Calculated properties

isolated Ru adatom on clean β-Si₃N₄(0001) / transition-state theory on HSE06//r²SCAN+rVV10 with r²SCAN+rVV10's prefactor (remark: the same calculation in r2SCAN+rVV10 missed its lab check on barriers; assumes that the spin changes freely along the path; the surface is metastable, as it has a lower form) / Γ_hop per path in the easiest direction at 25 °C 9.2e-28 s⁻¹ / Γ_hop per path in the easiest direction at 100 °C 8.5e-20 s⁻¹ / Γ_hop per path in the easiest direction at 250 °C 1e-10 s⁻¹ / Γ_hop per path in the easiest direction at 400 °C 1.1e-05 s⁻¹
wurtzite AlN with In on 33.3% of the cation sites, (0001) film at -2% biaxial strain, one quasi-random Al32In16N48 cell / r²SCAN+rVV10 / average QTAIM atomic charge of Al 2.50 e / average QTAIM atomic charge of In 1.55 e / average QTAIM atomic charge of N -2.18 e
amorphous InGaZnO₄ with 6.9×10¹⁴ OH/cm², reaction O-H* + Hf(NMe2)4 → O-Hf(NMe2)3* + HNMe2 (Hf(NMe2)4 = tetrakis(dimethylamido)hafnium) at a full inhibitor layer of (dimethylamino)trimethylsilane (bound by SiMe3(NMe2) + H* → SiC3H9* + C2H7N; 3.4 per nm²), 1.16 nm² supercell / HSE06-D3(BJ)//r²SCAN+rVV10 (remark: not checked against measurements; a surface atom is drawn up, over an unknown barrier; one patch of a glass that a learned potential made; the slab has a lower form) / reaction energy with the products still adsorbed, referenced to the separated reactants 0.89 eV / reaction energy to the fully separated products, referenced to the separated reactants 0.64 eV
H-terminated 4H-SiC(0001) (one H per surface Si atom), etch step (*C)SiH3 + H(g) → *C• + SiH4(g) (H• breaking the last Si-C back bond, from the Si side; once the site has reacted with 2 H2), 0.98 nm² surface cell / r²SCAN+rVV10 (remark: on the hexagonally stacked one of this polytype's two terraces; other bonds change too) / ΔZPE‡ (relative to the adsorbed state) 0.02 eV / ZPE correction to the transition-state energy relative to the separated reactants 0.03 eV